Calculated properties

Formula, Space group, System, Method, Remark, Gallium-69 hyperfine parameter along the principal axis of weakest coupling [MHz], Intermediate-magnitude principal value of the ⁶⁹Ga hyperfine tensor [MHz], Largest-magnitude principal value of the ⁶⁹Ga hyperfine tensor [MHz]
wurtzite GaN, P63mc, "Sc on Ga's site next to a vacancy of Ga, charge -2, spin 1/2, about C1 symmetry, nucleus: Ga with 4 N at 1.95 Å, 3.49 Å from the atom with the most spin", DFT-HSE06, the isotropic part lacks core polarization, -6.41, -7.64, -7.99